AlCV₂ (No. 194), Sn(V) defect | DFT-r2SCAN | magnetic moment of Sn: 0 μB | relaxation volume: 9.3 Å³ | shortest Sn-C distance: 2.32 Å | shortest Sn-Al distance: 2.68 Å | shortest Sn-V distance: 2.90 Å